DFT results

With r2SCAN+rVV10, we obtain for BaO9Si4 (space group P-6c2) a bulk modulus of 150 GPa.

Calculations on AsGeY2 (space group Cmcm) with DFT-r2SCAN yield a bulk modulus of 81 GPa.

Calculations on ferroelectric Bi2O9SrTa2 with r2SCAN+rVV10 yield a bulk modulus of 84 GPa.

Calculations on As4Se4Si (space group P-3m1) with r2SCAN+D4 yield a bulk modulus of 36 GPa.